Computed values

| Formula | Symmetry | System | Theory | Remark | Result |
|---|---|---|---|---|---|
| clean Mo(110) surface | - | tricarbonyl(trimethylenemethane)ruthenium adsorbed on a full inhibitor layer of butylphosphonic acid (bound by BuPO3H2 → PC4H10O3* + ½ H2; 5.9 per nm²), less one molecule per cell,, supercell area of 1.54 nm² | r²SCAN+rVV10 | the reference layer relaxed to a lower form | smallest separation between an C atom of the molecule and an H atom of an inhibitor 2.71 Å; height of the precursor Ru atom above the topmost heavy atom of the undisturbed layer 3.0 Å; net charge of the adsorbed molecule by Bader charge analysis -0.01 e |
| amorphous 1:3:2 indium-gallium-zinc oxide | - | Ga atom (bonded to 4 O; 3.93 Å from the defect) at interstitial H (charge -1; as H on metal; nearest metals In at 1.8 Å, Zn at 2.2 Å, Zn at 2.9 Å, Zn at 2.9 Å and Ga at 3.1 Å) | DFT-r2SCAN | such values missed their lab check; a learned potential made the glass; usually not the lowest form at this charge; includes a lasting rearrangement of the glass | ⁷¹Ga quadrupole coupling C_Q (eQV_zz/h) 10.0 MHz; EFG tensor asymmetry 0.85 |
| bare TiN(100) | - | reaction PhNMe2 → C8H10N* + H* (by C-H scission, on the surface's metal atoms; PhNMe2 = N,N-dimethylaniline), 1.16 nm² cell | rev-vdW-DF2//r²SCAN+rVV10 | not checked against measurements | reaction energy before product desorption, relative to the separated reactants, with the surface annealed -0.12 eV |
| adlayer of MeCp on Hf/N-terminated HfN(100) | - | A = 1.03 nm² | RPBE//rev-vdW-DF2 | not checked against measurements | average formation energy per adsorbate with respect to CH4 and H2 gases, 1.0 adsorbates/nm² 6.42 eV; average formation energy per adsorbate with respect to CH4 and H2 gases, 1.9 adsorbates/nm² 6.42 eV |
| gas-phase reaction e + PFCl2 → PFCl + Cl⁺ + 2e | - | - | B2GP-PLYP-D3(BJ)//ωB97X-D3(BJ) | not checked against measurements | thermochemical threshold Eth(0 K) 16.26 eV |
| gas-phase dissociation NiCpF → NiCp + F | - | - | r²SCAN-D4//ωB97X-D3(BJ) | not checked against measurements | dissociation energy at 0 K 5.53 eV |
| monoclinic ZrO2 | P21/c | Ge on Zr's site next to a vacancy of Zr, in the lowest form on its migration path | DFT-r2SCAN | a rival form or path lies close; not checked against measurements | algebraically smallest eigenvalue of Pij, the elastic dipole tensor, in the -4 charge state with EF at the valence-band edge (positive if the crystal expands) 4.3 eV; intermediate principal value of the elastic dipole tensor (positive = expansive) for charge state -4, Fermi level at the VBM 10.1 eV; P_max(q = -4, EF = E_VBM), largest eigenvalue of the elastic dipole tensor (positive = expansion) 22.4 eV |
| α-cristobalite SiO2(101) surface with 4.9 single silanol groups per nm² | - | band of the rock of CH3 bonded to O (4 modes per cell) at the reacting site after the step O-H* + SiPh(OMe)3 → O-SiPh(OMe)2* + MeOH, simulation cell of 1.6 nm² | DFT-PBEsol | not checked against measurements; the product may have lower forms | infrared band strength per cell for out-of-plane polarisation 34 km/mol |